Simulation summary

According to PBEsol, In5GaAs2P4 in P1 (-1% uniaxial strain along [010]) has an effective mass of electrons of 0.04 mₑ.
At the PBE+D4 level, magnesium cadmium sulfide (MgCdS2) in R-3m, #166 (-1.6% uniaxial strain along [11-20]) (remark: doubtful) shows an effective mass of electrons of 0.29 mₑ.
At the rev-vdW-DF2 level, WMoTe4 in P-6m2 shows an effective mass of electrons of 0.46 mₑ.
At the r²SCAN level, yttrium orthoaluminate (YAlO3) in R-3c, #167 shows an effective mass of electrons of 1.01 mₑ.
According to PBEsol, Ga2Al2B3As7 in I-4m2 (+2.4% uniaxial strain along [100], other dimensions held) has an effective mass of electrons of 0.29 mₑ.
At the PBE level, lead hafnium zirconium sulfide (Pb3HfZr2S9) in Cmmm, #65 shows an effective mass of electrons of 0.30 mₑ.
At the PBEsol level, rubidium sodium sulfide (RbNa5S6) in Amm2, #38 shows an effective mass of electrons of 0.34 mₑ.
At the r2SCAN+rVV10 level, zirconium tungsten oxide (ZrWO5) in C2, #5 (C2 order) (remark: doubtful) shows an effective mass of electrons of 0.48 mₑ.
At the LDA level, B1 In4 N8 Sc3 in P3m1, #156 shows an effective mass of electrons of 0.20 mₑ.
According to PBE+D3(BJ), Mo1 Se2 Te2 W1 in P-6m2, #187 has an effective mass of electrons of 0.70 mₑ.
At the LDA level, Rb2CaH2Cl2 in P4/mmm shows an effective mass of electrons of 0.90 mₑ.
According to PBE, B-niobium pentoxide in C2/c, #15 has an effective mass of electrons of 1.20 mₑ. In experiments on Nb2O5 (α), the electron mass is 4 m_e (oxygen-deficient, n-type, Seebeck effect).
At the WC level, rubidium tin oxide (Rb4SnO4) in P-1, #2 (+2% uniaxial strain along [100]) shows an effective mass of electrons of 0.41 mₑ.
At the SCAN level, O6 Si2 Sn1 in C2, #5 shows an effective mass of electrons of 0.57 mₑ.
According to LDA, bismuth aluminum oxide (BiAl3O6) in Cm, #8 (remark: doubtful) has an effective mass of electrons of 0.92 mₑ.
According to PBE, cadmium tin oxide (CdSn2O3) in C2/m, #12 has an effective mass of electrons of 0.42 mₑ.
According to PBE, aluminum niobate (AlNbO4) in Pmma, #51 has an effective mass of electrons of 3.30 mₑ.
According to PBE, C6 Ge1 Si5 in P3m1, #156 has an effective mass of electrons of 0.30 mₑ.
According to PBE, Ba1 Bi1 Na1 O6 Zr1 in F-43m, #216 (-2.4% biaxial strain in the (001) plane) has an effective mass of electrons of 0.34 mₑ.
According to PBE, SnSiO4 in I-4 (on the lattice of GeSiO4) has an effective mass of electrons of 0.83 mₑ.
According to r²SCAN, scandium gallium aluminum nitride (Sc3Ga2AlN6) in Cm, #8 (-0.8% biaxial strain in the (100) plane) has an effective mass of electrons of 0.34 mₑ.
According to r²SCAN, Cd1 S1 Se1 Zn1 in P3m1, #156 (+1.5% biaxial strain in the (0001) plane, other dimensions held) has an effective mass of electrons of 0.14 mₑ.
At the PBEsol level, Ge3 Si2 Sn1 in Imm2, #44 (-1% uniaxial strain along [010]) (remark: doubtful: the gap is so narrow that the bands may be inverted) shows an effective mass of electrons of 0.28 mₑ.
According to r²SCAN, antifluorite lithium oxide (at 6 GPa) has an effective mass of electrons of 0.50 mₑ.
At the r²SCAN level, tetragonal chalcocite (copper(I) sulfide) (+1% uniaxial strain along [110]) shows an effective mass of electrons of 0.28 mₑ.
At the r²SCAN level, Al5 As3 P2 in Imm2, #44 (on the lattice of Ga5P2As3) (remark: doubtful) shows an effective mass of electrons of 0.32 mₑ.
At the PBEsol level, beryllium zinc oxide (BeZn3O4) in P3m1, #156 shows an effective mass of electrons of 0.24 mₑ.
At the PBE level, Pb1 S1 Se1 Zn1 in P3m1, #156 shows an effective mass of electrons of 0.39 mₑ.
According to PBEsol, Al2 As3 Ga2 P1 in P-4m2, #115 (-1% biaxial strain in the (001) plane) has an effective mass of electrons of 0.32 mₑ.
According to PW91, Bi1 O14 Pb4 Sb3 in R-3m, #166 has an effective mass of electrons of 1.50 mₑ.
According to PBE+D3(BJ), In4 S1 Se3 in P-6m2, #187 has an effective mass of electrons of 0.08 mₑ.
At the vdW-DF-C09 level, indium gallium aluminum arsenide (InGaAl5As7) in Cm, #8 (+2% uniaxial strain along [010], other dimensions held) shows an effective mass of electrons of 0.07 mₑ.